Computed values

formula & space group & system & functional & remark & result & experimental value \\
\hline
orthorhombic Zn2SeTe & Pmm2 & neutral Te_Zn (next to 4 Te), 24-atom cell, from the pure elements & LAK & doubtful: it includes the strain energy of another functional's geometry & defect formation energy 4.00 eV & - \\
trigonal W4STe7 & P3m1 & neutral V_Te (site 7 of 7), 36-atom cell & r2SCAN+rVV10 & - & mean outward shift of the defect site's first shell of neighbours -0.237 Å; largest shift of a host atom 0.271 Å & - \\
Li3YAs2 & - & (10-10) film, about 11 Å thick (on the ordered crystal's own axes) & vdW-DF-cx & - & ionization energy 3.66 eV & - \\
wurtzstannite Cu2ZnGeS4 & - & W_Ge, 1 in 4 & HSE12s & - & computed widest gap near the Fermi level 1.559 eV; computed gap between filled and empty levels 1.559 eV; net spin moment of the cell 2 μB; largest spin moment on one atom 1.200 μB & undoped Cu2ZnGeS4 (orthorhombic, Pmn21): band gap 2.04 eV \\
rhombohedral In4PAs3 & R-3m & (11-20) surface, 9.9 Å film & LDA & doubtful: it includes the strain energy of another functional's geometry & surface energy 0.75 J/m2 & - \\
CuMnNiGeO6 & R3 & - & PBEsol & not the ground state; doubtful & energy of formation -1.26 eV/atom & - \\
tetragonal Nb4CrN5 & I4/m & (100) surface, 3.4 Å film & PBEsol & - & work function 3.13 eV & - \\
Y3AgZn2 & P4/mmm & - & r2SCAN+SOC & - & volume 23.0 Å³/atom & - \\